Calculations on monoclinic ordered Sn0.25Ge0.75 (Cm, #8) with PBE+SOC (remark: doubtful: it includes the strain energy of another functional's geometry) yield a ΔEf of 0.06 eV/atom.
Calculations on TiWO5 (I4mm) with DFT (r2SCAN) (remark: doubtful) yield a conduction-band effective mass of 0.41 m_e.
With DFT (PBE), we obtain for a two-dimensional structure of CdS6Sb2Sn (remark: doubtful: it includes the strain energy of another functional's geometry) a ΔEf of -0.12 eV/atom.
Calculations on dolomite-type B2MgO6Sn with HSE06@PBE yield a calculated E_gap of 5.81 eV.
Calculations on rhombohedral sodium tantalum niobium oxide Na2TaNbO6 (R3, #146) (+2% biaxial strain in (0001), no Poisson relaxation) with DFT (PBEsol) yield a strain energy per atom of 7.832 meV per atom and an average in-plane normal stress (+ tensile, − compressive) of 5.421 GPa.
With rev-vdW-DF2, we obtain for Bi2RuFeO6 (Pmm2) (+0.5% biaxial strain in the (100) plane) (remark: doubtful) a density of states within about 0.2 eV of the Fermi energy of 0.383 states/eV per atom, a spin polarization near the Fermi level of -61.89 %, a maximum local spin moment of 3.510 μB, a strain energy per atom of 0.131 meV per atom and an average in-plane normal stress (+ tensile, − compressive) of 0.548 GPa.
With PET-MAD-S 1.6 (machine-learned potential), we obtain for orthorhombic ordered Hf0.75Ti0.25Si2 (C222, #21) (+2% isotropic strain within the (001) plane) a strain energy per atom of 10.98 meV per atom and an average in-plane normal stress (+ tensile, − compressive) of 5.445 GPa.
Calculations on tetragonal cesium cobalt zinc chloride Cs6CoZnCl10 (I-42m, #121) (uniaxial [110] strain of -1.6%) with DFT (PBEsol) yield a lattice parameter a of 9.053 Å, a lattice constant c of 14.40 Å, a density of 3.591 g/cm^3, an average nearest-neighbor distance of 2.764 Å, a minimum first-shell distance around Cl of 2.219 Å and a longest Cl–X distance (X = first-shell neighbor) of 3.601 Å.
With mBJ, we obtain for monoclinic potassium iron telluride KFeTe2 (C2/c, #15) (+3% isotropic strain within the (010) plane) a maximum local spin moment of 3.298 μB.
With DFT (PBEsol), we obtain for hexagonal indium scandium oxide InScO3 (P63/mmc, #194) (+1.5% biaxial strain in (0001), no Poisson relaxation) a strain energy per atom of 6.899 meV per atom and an average in-plane normal stress (+ tensile, − compressive) of 6.098 GPa.
With DFT (PBEsol), we obtain for a two-dimensional structure of CdSSeSn (biaxial strain ε∥ = +0.8%) (remark: without LO-TO splitting) an ω_max(Γ) of 274 cm-1.
With LAK, we obtain for B1 tantalum carbide a density of states within about 0.2 eV of the Fermi energy of 0.302 states/eV per atom and a ⟨vF⟩ of 10.18 10⁵ m/s.